Calculations on an O atom (in O3Ru; bonded to Ru, and to 2 Si of the surface) of reacted RuO4 (split into O2Ru (on Ge and Si), O (on Ge and Si) and O (on Si)) on Si0.5Ge0.5(100)-(2×1) slab whose dimer atoms each carry one Cl (θ = 0.82 nm⁻²) with r²SCAN+rVV10 (remark: one random arrangement of the alloy; other products may be lower) yield an internuclear distance of the oxygen-ruthenium bond of 2.22 Å, an O–Si bond length to the surface of 1.69 Å and a perpendicular height above the outermost heavy atom of the adsorbate-free substrate of -2.0 Å.